First-principles data

surface reaction RhF<sub>4</sub>_ads → RhF<sub>3</sub>_ads + F_ads on RhAl(110), Al/Rh termination by harmonic transition-state theory on optB88-vdW//rev-vdW-DF2 (remark: the same calculation in rev-vdW-DF2 missed its lab check on barriers; further bonds break past the saddle) -> log10 of the forward rate constant in s⁻¹ (200 °C) 7.8, log10 of the forward rate constant in s⁻¹ (300 °C) 9.0, log10 of the forward rate constant in s⁻¹ (400 °C) 9.9, log10 of the backward rate constant in s⁻¹ (300 °C, per site at unit coverages) 13.1
gaseous Al(allyl)Me2, name: (allyl)dimethylaluminium by binary-encounter-Bethe (BEB) theory on Hartree-Fock orbitals with an ωB97M-V threshold (remark: not checked against measurements) -> peak total electron-impact ionization cross section 16.4 Å², electron energy at the peak of the ionization cross section 70 eV